First-principles data

At the GW (G₀W₀@r2SCAN) level, Mg4ZnS5 in R3m shows a computed bandgap of 4.5 eV. According to QSGW, LiGeSbTe3 in P3m1, no. 156 has a computed bandgap of 1.2 eV.